r²SCAN predicts that the (100) facet of Rb2TiF5 (Immm, no. 71) (film thickness 10.0 Å) has an ionization potential of 1.8 eV.
GGA-PBEsol predicts that a (10-10) film of Li3LaAs2 (≈11 Å thick, Li → Ag substitution at the outermost Li sites) has an ionization potential of 4.9 eV.
LDA predicts that a sheet of RhSbSe4 (C2/m, no. 12) (1-layer-thick film) has an ionization potential of 5.7 eV.
SCAN+rVV10 gives the (10-11) facet of Li2CaAg2As2 (R-3m, no. 166) (film thickness 7.5 Å) an ionization potential of 3.6 eV.
Experimentally, SnS (Pnma) has an ionisation energy of 4.71 eV (single crystal, 300 K, XPS). HSE06 gives the (001) surface of SnS (P4/nmm) (23.0 Å film) an ionization potential of 4.4 eV.
r²SCAN+SOC predicts that the (010) surface of Cd4SSe3 (C2/m) (3.9 Å film) has an ionization potential of 5.5 eV.
HSE06 gives the (10-10) facet of CdZn2S3 (P31m, no. 157) (film thickness 11.7 Å) an ionization potential of 6.6 eV.
GGA-PBEsol gives the (11-20) facet of ordered In0.75Al0.25As (P3m1, no. 156) (film thickness 10.5 Å) an ionization potential of 5.1 eV.
r²SCAN+rVV10 predicts that a sheet of PbClI (P3m1) (2 layers) (remark: doubtful) has an ionization potential of 6.8 eV.
HSE06 gives Ge substituting for As in a sheet of AsP (doped with 12.5% germanium) an ionization potential of 5.8 eV.
vdW-DF gives a sheet of ScTaS4 (P2/m, no. 10) (2 monolayers) an ionization potential of 6.2 eV.
LDA gives the (11-20) facet of Na2ScO6I (R-3, no. 148) (film thickness 11.0 Å) an ionization potential of 6.6 eV.
WC predicts that the (10-10) surface of CdSn3Se4 (R-3m) (6.0 Å film) has an ionization potential of 4.8 eV.
HSE06 gives the (100) surface of BiInO3 (Pna21) (6.0 Å film) an ionization potential of 6.8 eV.
GGA-PBEsol gives the (010) facet of ordered InGaS0.5Te2.5 (Cm, no. 8) (film thickness 4.2 Å) an ionization potential of 5.6 eV.
LDA predicts that the (010) facet of Cd2ZnS2Te (Imm2, no. 44) (film thickness 8.4 Å) has an ionization potential of 5.4 eV.